DFT results

formula & symmetry & system & theory & remark & heat of formation [eV/atom] & observed \\
\hline
TiSiO$_4$ & F$\bar{4}$3m & - & MACE-MPA-0 (machine-learned potential) & - & -3.04 & - \\
PbCd$_3$S$_4$ & R3m & - & PET-MAD-S 1.6 (machine-learned potential) & - & -0.72 & - \\
YIn2GaN4 & I4/mmm & - & DFT-PBEsol & doubtful: it includes the strain energy of another functional's geometry & -0.36 & - \\
delta′-NbN & P6$_3$/mmc & - & DFT (LDA) & - & -1.44 & NbN (phase not stated): formation enthalpy = -59 kcal/mol (298 K) \\
K$_2$Mn$_2$PAs & P4mm & - & MACE-MPA-0 (machine-learned potential) & doubtful: it relaxed to a cell whose proportions differ from the given one's by over 8% & -0.40 & - \\
HfPtSe$_2$Te$_2$ & P2/m & - & DFT (LDA) & doubtful: it includes the strain energy of another functional's geometry & -0.63 & - \\
Ga4AlP2As3 & R3m & - & PET-OMat-S (machine-learned potential) & - & -0.39 & - \\
TaNiH & Amm2 & - & DFT-PBE & - & -0.02 & - \\
Si2CGe & Pmn21 & - & TPSS & doubtful: it includes the strain energy of another functional's geometry & 0.14 & - \\
HfSnO$_4$ & P2$_1$2$_1$2 & - & TPSS & doubtful: it includes the strain energy of another functional's geometry & -2.63 & - \\
GdCo2Ge & Pnma & - & PBE+U & - & -0.34 & - \\
PbSiO$_4$ & Cmmm & - & DFT-PBEsol & - & -1.63 & - \\
WAl & Cmme & - & PET-OMat-S (machine-learned potential) & - & 0.07 & - \\
CsCl-type NbRu & - & - & RPBE & - & -0.18 & - \\
Cr3Si-type Ta$_3$Si & - & - & DFT-PBEsol & - & -0.30 & Ta3Si (P42/n): formation enthalpy = -154 kJ/mol, or -0.399 eV/atom (298 K) \\
AuYH4 & Cmmm & - & rev-vdW-DF2 & - & -0.17 & - \\
Ge$_4$Si$_5$C$_5$ & Cm & - & DFT-PBEsol & doubtful: it includes the strain energy of another functional's geometry & 0.45 & - \\
FeRu & P4/nmm & - & MS2 & doubtful: it includes the strain energy of another functional's geometry & 0.10 & - \\
ZrTi5N6 & C2/m & - & DFT-r2SCAN & doubtful: it includes the strain energy of another functional's geometry & -1.91 & - \\
SnSe & P6$_3$/mmc & - & rev-vdW-DF2 & - & -0.41 & SnSe (Pnma): formation enthalpy = -94.1 kJ/mol, or -0.488 eV/atom (298 K) \\
VFe$_2$Hf & Fm$\bar{3}$m & - & DFT-PBEsol & - & -0.19 & - \\
Ta$_4$BC & P4/mcc & - & revPBE & doubtful: it includes the strain energy of another functional's geometry & -0.34 & - \\
ZnCd3S4 & Pm & P1 order with 42% unlike pairs & DFT-r2SCAN & - & -0.83 & - \\
InAlO3 & I4/mcm & - & DFT-PBE & - & -2.10 & - \\